Simulation summary

r²SCAN+rVV10 predicts that (C6H8N4)I2 in C2/m has a per-atom electron population of the occupied C(2p) states of 2.7, an occupied C 2p band center relative to the valence band maximum of -5.83 eV, a per-atom electron population of the occupied H(1s) states of 0.6, an occupied H 1s band center relative to the valence band maximum of -8.37 eV, a per-atom electron population of the occupied N(2p) states of 3.2 and an occupied N 2p band center relative to the valence band maximum of -7.30 eV.
r²SCAN+rVV10 predicts that C7H7KO6S in P-1 has a per-atom electron population of the occupied O(2p) states of 4.8, an occupied O 2p band center relative to the valence band maximum of -3.33 eV, a per-atom electron population of the occupied S(3p) states of 1.5 and an occupied S 3p band center relative to the valence band maximum of -6.62 eV.
r²SCAN predicts that NbSrBaO4 in I4mm has a per-atom electron population of the occupied Ba(5p) states of 5.8, a centre of gravity of the occupied Ba 5p states with respect to the Fermi energy of -13.94 eV, a per-atom electron population of the occupied Nb(4d) states of 2.9, a centre of gravity of the occupied Nb 4d states with respect to the Fermi energy of -5.26 eV, a per-atom electron population of the occupied O(2p) states of 5.1 and a centre of gravity of the occupied O 2p states with respect to the Fermi energy of -5.36 eV.
r²SCAN+rVV10 gives Ba2Pd4GeBi3 in P-4m2 a per-atom electron population of the occupied Ba(5p) states of 6.0, a centre of gravity of the occupied Ba 5p states with respect to the Fermi energy of -13.52 eV, a per-atom electron population of the occupied Pd(4d) states of 9.4, a centre of gravity of the occupied Pd 4d states with respect to the Fermi energy of -3.01 eV, a per-atom electron population of the occupied Ge(4s) states of 1.7 and a centre of gravity of the occupied Ge 4s states with respect to the Fermi energy of -8.08 eV.
r²SCAN+rVV10 predicts that Sn3BiSe6 in P21/m has a per-atom electron population of the occupied Bi(6s) states of 2.0, a centre of gravity of the occupied Bi 6s states with respect to the Fermi energy of -11.03 eV, a per-atom electron population of the occupied Bi(6p) states of 2.4, a per-atom electron population of the occupied Sn(5s) states of 1.5, a centre of gravity of the occupied Sn 5s states with respect to the Fermi energy of -7.04 eV and a per-atom electron population of the occupied Sn(5p) states of 2.0.
r²SCAN predicts that AuZrGe in Pnma has a per-atom electron population of the occupied Zr(4d) states of 3.2, a centre of gravity of the occupied Zr 4d states with respect to the Fermi energy of -2.41 eV, a per-atom electron population of the occupied Au(5d) states of 9.5, a centre of gravity of the occupied Au 5d states with respect to the Fermi energy of -5.83 eV, a per-atom electron population of the occupied Ge(4s) states of 1.4 and a centre of gravity of the occupied Ge 4s states with respect to the Fermi energy of -9.73 eV.
r²SCAN predicts that Zn2Co5GeB2 in P4/mbm has a per-atom electron population of the occupied Co(3d) states of 8.0, a centre of gravity of the occupied Co 3d states with respect to the Fermi energy of -2.00 eV, a per-atom electron population of the occupied Zn(3d) states of 10, a centre of gravity of the occupied Zn 3d states with respect to the Fermi energy of -7.41 eV, a per-atom electron population of the occupied Ge(4s) states of 1.4 and a centre of gravity of the occupied Ge 4s states with respect to the Fermi energy of -10.10 eV.
r²SCAN+rVV10 gives C11H14N3O5P in P-1 a per-atom electron population of the occupied O(2p) states of 4.7, an occupied O 2p band center relative to the valence band maximum of -3.78 eV, a per-atom electron population of the occupied N(2p) states of 3.0 and an occupied N 2p band center relative to the valence band maximum of -4.79 eV.
r²SCAN predicts that BiAuPdCa in F-43m has a per-atom electron population of the occupied Bi(6p) states of 3.8 and a centre of gravity of the occupied Bi 6p states with respect to the Fermi energy of -3.43 eV.
r²SCAN predicts that Y3GaSn2 in Pnma has a per-atom electron population of the occupied Y(4d) states of 2.1, a centre of gravity of the occupied Y 4d states with respect to the Fermi energy of -1.84 eV, a per-atom electron population of the occupied Ga(4s) states of 1.1, a centre of gravity of the occupied Ga 4s states with respect to the Fermi energy of -7.01 eV, a per-atom electron population of the occupied Ga(4p) states of 2.4 and a centre of gravity of the occupied Ga 4p states with respect to the Fermi energy of -3.01 eV.
r²SCAN+rVV10 predicts that DyLiRb2Br6 in Fm-3m has a per-atom electron population of the occupied Rb(4p) states of 6.0, an occupied Rb 4p band center relative to the valence band maximum of -9.43 eV, a per-atom electron population of the occupied Dy(5d) states of 1.8, a per-atom electron population of the occupied Br(4p) states of 5.6 and an occupied Br 4p band center relative to the valence band maximum of -1.31 eV.
r²SCAN gives PtTaB in Cmcm a per-atom electron population of the occupied Ta(5d) states of 3.9, a centre of gravity of the occupied Ta 5d states with respect to the Fermi energy of -3.82 eV, a per-atom electron population of the occupied Pt(5d) states of 8.9, a centre of gravity of the occupied Pt 5d states with respect to the Fermi energy of -3.93 eV, a per-atom electron population of the occupied B(2p) states of 2.6 and a centre of gravity of the occupied B 2p states with respect to the Fermi energy of -5.41 eV.
r²SCAN predicts that ZrHf2Si in Cmcm has a per-atom electron population of the occupied Hf(5d) states of 3.0, a centre of gravity of the occupied Hf 5d states with respect to the Fermi energy of -1.59 eV, a per-atom electron population of the occupied Zr(4d) states of 3.1, a centre of gravity of the occupied Zr 4d states with respect to the Fermi energy of -1.37 eV, a per-atom electron population of the occupied Si(3p) states of 3.1 and a centre of gravity of the occupied Si 3p states with respect to the Fermi energy of -2.79 eV.
r²SCAN+rVV10 gives SnBF5 in Cc a per-atom electron population of the occupied F(2p) states of 5.5 and an occupied F 2p band center relative to the valence band maximum of -4.13 eV.
r²SCAN predicts that FrSO3F in P21/c has a per-atom electron population of the occupied S(3p) states of 1.3, an occupied S 3p band center relative to the valence band maximum of -5.79 eV, a per-atom electron population of the occupied O(2p) states of 4.9, an occupied O 2p band center relative to the valence band maximum of -2.45 eV, a per-atom electron population of the occupied F(2p) states of 5.5 and an occupied F 2p band center relative to the valence band maximum of -4.64 eV.
r²SCAN predicts that CuRh4Ca2As3 in P-4m2 has a per-atom electron population of the occupied As(4p) states of 3.7 and a centre of gravity of the occupied As 4p states with respect to the Fermi energy of -4.44 eV.